Simulation summary

The reaction MoOF4 → MoF4* + O* at a full inhibitor layer of aniline (bound by aniline → C6H6N* + ½ H2; 2.7 per nm²), less one molecule per cell, on bare (110) face of tungsten (1.48 nm² supercell, gas pressure 10 Pa) was studied in transition-state theory on rev-vdW-DF2//r2SCAN+rVV10 (remark: not checked against measurements; from a constrained structure, not a true saddle; the product can fall back, so it assumes a further step that takes 1 s; with estimated vibrations), where its log10 of the net rate per site in s⁻¹, ignoring competing reactions (250 °C) equals 3.2, its log10 of the net rate per site in s⁻¹, ignoring competing reactions (400 °C) equals 2.7 and its log10 of the net rate per site in s⁻¹, ignoring competing reactions (550 °C) equals 2.4. Within optB88-vdW//r2SCAN+rVV10, the reaction [C6H6N]* + TiI4 → I* + [C6H6N]TiI3* at a full inhibitor layer of aniline (bound by aniline → C6H6N* + ½ H2; 4.5 per nm²), less one molecule per cell, on clean TiN(100) (A = 1.78 nm² per cell) (remark: not checked against measurements) is found to have a transition-state energy (relative to the separated reactants) of -0.02 eV and an activation barrier (from the adsorbed state) of 0.82 eV. The reaction C5H9O2* + H2O → tBuCOOH + OH* at a full inhibitor layer of pivalic acid (bound by tBuCOOH + OH* → C5H9O2* + H2O; 3.3 per nm²) on a-HfO2 with a surface OH coverage of 6.7 per nm² (A = 1.19 nm² per cell) was studied in ωB97M-V//r2SCAN+rVV10 (remark: r2SCAN+rVV10 missed its lab check on layers' densities and losses; a higher saddle may lie on the way; one patch of a glass that a learned potential made), where its transition-state energy (relative to the separated reactants) equals 0.43 eV. The reaction O-H* + Co(iPr-amd)2 → O-Co(iPr-amd)* + HiPr-amd (Co(iPr-amd)2 = bis(N,N'-diisopropylacetamidinato)cobalt) on a-SiO2 with a surface OH coverage of 4.1 per nm² (A = 1.45 nm² per cell) was studied in r2SCAN+rVV10 (remark: not checked against measurements; its electronic state is in doubt; one patch of a glass that a learned potential made; the slab has a lower form), where its reaction energy (from the separated reactants to the separated products) equals -0.10 eV. The reaction Ru(acac)2(CO)2 → Ru(acac)2(CO)* + CO* (Ru(acac)2(CO)2 = bis(acetylacetonato)dicarbonylruthenium) at a full inhibitor layer of bis(dimethylamino)dimethylsilane (bound by SiMe2(NMe2)2 → SiC6H17N2* + ½ H2; 1.9 per nm²), less one molecule per cell, on bare (0001) face of ruthenium (A = 1.57 nm² per cell) was studied in r2SCAN+rVV10 (remark: not checked against measurements), where its transition-state energy (relative to the separated reactants) equals -2.54 eV, its activation barrier (from the adsorbed state) equals 0.09 eV, its shift of the transition-state energy by the inhibitor (inhibited less uninhibited surface, each at its best site) equals 1.28 eV and its reaction energy (from the separated reactants to the adsorbed products) equals -3.00 eV. Within rev-vdW-DF2//r2SCAN+rVV10, bis(acetylacetonato)dicarbonylruthenium adsorbed on a full inhibitor layer of aniline (bound by aniline → C6H6N* + ½ H2; 5.4 per nm²), less one molecule per cell, on bare (111) face of copper (A = 1.48 nm² per cell) (remark: not checked against measurements) is found to have a molecular adsorption energy (negative if bound) of -0.51 eV.